Calculated properties

RbKNaP in P63mc was studied in PBEsol, where its E_f equals -0.26 eV/atom.
Zn4PbSe5 in I4/mmm was studied in LDA (remark: doubtful: it includes the strain energy of another functional's geometry), where its E_f equals -0.32 eV/atom.
Within MACE-MPA-0 (machine-learned potential), Hf2LaNaO6 in P4/mmm is found to have an E_f of -3.42 eV/atom.
K3AsS4 in I-43m was studied in r2SCAN, where its E_f equals -1.04 eV/atom.
Cu2Ge3Se5 in R-3m was studied in PBEsol, where its E_f equals -0.19 eV/atom.
Sn2Pb5Se7 in Immm (ordering with Immm symmetry, 43% of pairs unlike) was studied in SOGGA11, where its E_f equals -0.48 eV/atom.
Within BEEF-vdW, CdNa2STe in P3m1 is found to have an E_f of -0.88 eV/atom.
LaNi4Ag in F-43m was studied in PET-OMat-S (machine-learned potential), where its E_f equals -0.20 eV/atom.
Within MACE-MPA-0 (machine-learned potential), Ni2BaSi in Pmmn is found to have an E_f of -0.44 eV/atom.
MoTi5 in Amm2 was studied in vdW-DF-C09 (remark: doubtful: it includes the strain energy of another functional's geometry), where its E_f equals 0.01 eV/atom.
Within SevenNet-l3i5 (machine-learned potential), Ga5N3P2 in R3m is found to have an E_f of -0.22 eV/atom.
Within TM, AlZnPd2Sr in I-4m2 is found to have an E_f of -0.50 eV/atom.
Within r²SCAN+rVV10, WNb2TaS8 in Imm2 is found to have an E_f of -1.19 eV/atom.
Within PET-OMat-S (machine-learned potential), IrCu5 in Amm2 is found to have an E_f of 0.07 eV/atom.
HgKRbSb in F-43m was studied in r2SCAN, where its E_f equals -0.34 eV/atom.
Within r²SCAN+D3(BJ), SiSe2 in C2221 is found to have an E_f of -0.36 eV/atom. In the lab, SiSe2 (phase not stated) shows a formation enthalpy of -177.6 kJ/mol, or -0.6136 eV/atom (single crystal, 298.15 K, fluorine combustion calorimetry).
InGa6N4Sb3 in Cm was studied in PBEsol, where its E_f equals -0.05 eV/atom.
InCu3 in Pmmn was studied in r²SCAN+SOC (remark: doubtful: it includes the strain energy of another functional's geometry), where its E_f equals -0.01 eV/atom.
Within SevenNet-l3i5 (machine-learned potential), Ga4GeO4 in Cmc21 is found to have an E_f of -1.25 eV/atom.
Within optB86b-vdW, AgScSe2 in P3m1 (remark: doubtful: it includes the strain energy of another functional's geometry) is found to have an E_f of -1.07 eV/atom.
MnNiGe in P63/mmc was studied in r2SCAN (remark: doubtful), where its E_f equals -0.30 eV/atom.
Zn2Cd2MgO5 in P1 was studied in revTPSS (remark: doubtful: it includes the strain energy of another functional's geometry), where its E_f equals -1.43 eV/atom.
Within mBEEF, Sn4Ag2Au in C2/m (remark: doubtful: it includes the strain energy of another functional's geometry) is found to have an E_f of -0.08 eV/atom.
Within SevenNet-0+D3(BJ) (machine-learned potential), Sc2SnSe2Te2 in C2 (C2 configuration) is found to have an E_f of -1.07 eV/atom.